Calculated properties

PbFBr (P4/nmm), Cl$_{Br}$ defect, substituted fraction x = 1/8 by GGA-PBEsol → substitution energy -0.22 eV
HfWN2 (P-6m2), (11-20) surface, 7.4 Å film by GGA-PBE → density of states within about 0.2 eV of the Fermi level 0.561 states/eV per atom
ordered In$_{0.5}$Ga$_{0.5}$S$_{0.5}$Se$_{0.5}$ (Cm), Cl$_{S}$ defect, substituted fraction x = 1/9 by PBEsol+D3(BJ) (remark: doubtful: it includes the strain energy of another functional's geometry) → substitution energy -0.27 eV
khatyrkite (Al$_2$Cu), Ag$_{Cu}$ defect, substituted fraction x = 1/8 by r²SCAN → density of states within about 0.4 eV of the Fermi level 0.328 states/eV per atom
lithium orthosilicate (Cmcm) by GGA-PBEsol → hole mass (harmonic mean over directions) 2.679 m_e
K2NaAu3Sb2 (R-3m) by GGA-PBE → volume 30.4 Å³ per atom
cubic diamond (carbon), (111)-oriented surface, 22.6 Å thick hydrogen-passivated film by r²SCAN → surface energy relative to the bulk and H2 molecules -0.955 J/m²
vanadium digermanide (P6$_2$22) by GGA-PBEsol → volume 14.3 Å³ per atom
Th$_2$Zn (I4/mcm) by r²SCAN → density of states within about 0.4 eV of the Fermi level 1.023 states/eV per atom
ordered CdS$_{0.8}$Se$_{0.2}$ (Cm) by HSE → calculated widest gap near the Fermi level 1.694 eV, calculated gap between filled and empty levels 1.694 eV
ordered In$_{0.5}$Ga$_{0.5}$N (R3m), O$_{i}^{0}$ defect, 28-atom host supercell by r²SCAN → largest shift of a host atom 0.594 Å
SnSiGeC (Pmm2) by GGA-PBE → volume 18.5 Å³ per atom